{"formula": "La6Sn2C", "sg": "Fm-3m", "xc": "r2SCAN meta-GGA", "logarithmic derivative of the magnetic moment with respect to volume": 4.95, "bulk modulus −V(∂P/∂V) [GPa]": 42.1}
{"formula": "PdAsO4", "sg": "No. 8", "xc": "r2SCAN meta-GGA", "logarithmic derivative of the magnetic moment with respect to volume": -3.87, "bulk modulus −V(∂P/∂V) [GPa]": 107}
{"formula": "ZrVFe", "sg": "No. 74", "xc": "r2SCAN meta-GGA", "logarithmic derivative of the magnetic moment with respect to volume": 2.57, "bulk modulus −V(∂P/∂V) [GPa]": 121}
{"formula": "EuPdTl2", "sg": "No. 63", "xc": "r2SCAN meta-GGA", "logarithmic derivative of the magnetic moment with respect to volume": 0.04, "bulk modulus −V(∂P/∂V) [GPa]": 54.1}
{"formula": "Y3Co4Al4", "sg": "No. 217", "xc": "r2SCAN meta-GGA", "logarithmic derivative of the magnetic moment with respect to volume": 10.7, "bulk modulus −V(∂P/∂V) [GPa]": 80.1}
{"formula": "La3FeSn3", "sg": "No. 12", "xc": "r2SCAN meta-GGA", "logarithmic derivative of the magnetic moment with respect to volume": 0.12, "bulk modulus −V(∂P/∂V) [GPa]": 60.2}
{"formula": "MgCo2RhC", "sg": "No. 123", "xc": "r2SCAN meta-GGA", "logarithmic derivative of the magnetic moment with respect to volume": 1.98, "bulk modulus −V(∂P/∂V) [GPa]": 170}
{"formula": "Ag4SnF10", "sg": "I4/m", "xc": "r2SCAN meta-GGA", "logarithmic derivative of the magnetic moment with respect to volume": 0.10, "bulk modulus −V(∂P/∂V) [GPa]": 89.1}
{"formula": "Mn3Rh4Zn", "sg": "No. 47", "xc": "r2SCAN meta-GGA", "logarithmic derivative of the magnetic moment with respect to volume": 0.46, "bulk modulus −V(∂P/∂V) [GPa]": 182}
{"formula": "YSn", "sg": "No. 63", "xc": "r2SCAN meta-GGA", "logarithmic derivative of the magnetic moment with respect to volume": 0.54, "bulk modulus −V(∂P/∂V) [GPa]": 67.9}
{"formula": "Fe3(PO4)4", "sg": "No. 14", "xc": "r²SCAN+U", "logarithmic derivative of the magnetic moment with respect to volume": 0.45, "bulk modulus −V(∂P/∂V) [GPa]": 35.7}
{"formula": "Mn3RhS6", "sg": "No. 148", "xc": "r2SCAN meta-GGA", "logarithmic derivative of the magnetic moment with respect to volume": 0.51, "bulk modulus −V(∂P/∂V) [GPa]": 64.9}
{"formula": "Mg2Co3MnS8", "sg": "No. 166", "xc": "r2SCAN meta-GGA", "logarithmic derivative of the magnetic moment with respect to volume": 0.64, "bulk modulus −V(∂P/∂V) [GPa]": 93.3}
{"formula": "HfTi2ZnN", "sg": "P4/mmm", "xc": "r2SCAN meta-GGA", "logarithmic derivative of the magnetic moment with respect to volume": 3.41, "bulk modulus −V(∂P/∂V) [GPa]": 165}
{"formula": "Sc3Co2", "sg": "No. 12", "xc": "r2SCAN meta-GGA", "logarithmic derivative of the magnetic moment with respect to volume": 2.44, "bulk modulus −V(∂P/∂V) [GPa]": 70.6}
{"formula": "SrMn2Ge2", "sg": "No. 139", "xc": "r2SCAN meta-GGA", "logarithmic derivative of the magnetic moment with respect to volume": 0.46, "bulk modulus −V(∂P/∂V) [GPa]": 62.8}
{"formula": "Ti4TaRh5", "sg": "No. 123", "xc": "r2SCAN meta-GGA", "logarithmic derivative of the magnetic moment with respect to volume": 3.66, "bulk modulus −V(∂P/∂V) [GPa]": 212}
{"formula": "LaMnCoSi2", "sg": "No. 119", "xc": "r2SCAN meta-GGA", "logarithmic derivative of the magnetic moment with respect to volume": 1.38, "bulk modulus −V(∂P/∂V) [GPa]": 97.5}
{"formula": "Ti2VPdN", "sg": "No. 123", "xc": "r2SCAN meta-GGA", "logarithmic derivative of the magnetic moment with respect to volume": 1.36, "bulk modulus −V(∂P/∂V) [GPa]": 197}
{"formula": "BaLaMg2", "sg": "No. 123", "xc": "r2SCAN meta-GGA", "logarithmic derivative of the magnetic moment with respect to volume": 0.60, "bulk modulus −V(∂P/∂V) [GPa]": 23.4}
{"formula": "Hf2CuZn", "sg": "Fm-3m", "xc": "r2SCAN meta-GGA", "logarithmic derivative of the magnetic moment with respect to volume": 1.26, "bulk modulus −V(∂P/∂V) [GPa]": 130}
{"formula": "CaNi7O12", "sg": "No. 204", "xc": "r²SCAN+U", "logarithmic derivative of the magnetic moment with respect to volume": 1.89, "bulk modulus −V(∂P/∂V) [GPa]": 196}
{"formula": "TiMoSn", "sg": "I4/mmm", "xc": "r2SCAN meta-GGA", "logarithmic derivative of the magnetic moment with respect to volume": 4.96, "bulk modulus −V(∂P/∂V) [GPa]": 126}
{"formula": "SrCa3Zn", "sg": "No. 8", "xc": "r2SCAN meta-GGA", "logarithmic derivative of the magnetic moment with respect to volume": -0.39, "bulk modulus −V(∂P/∂V) [GPa]": 19.2}